First-principles data

1. Ag atom occupying an Zr site in amorphous Zr$_{41}$Si$_{11}$N$_{48}$, mean over sites: r²SCAN (remark: not checked against measurements; a learned potential made the glass; some hops don't start from their lowest state; other atoms move most in some hops; sites were chosen for an easy hop of the host's atom) barrier to hop into a neighbouring Zr vacancy 0.19 eV
2. Au atom occupying an Zr site in amorphous Zr$_{41}$Si$_{11}$N$_{48}$, mean over sites: r²SCAN (remark: not checked against measurements; a learned potential made the glass; some hops don't start from their lowest state; sites were chosen for an easy hop of the host's atom) barrier to hop into a neighbouring Zr vacancy 0.33 eV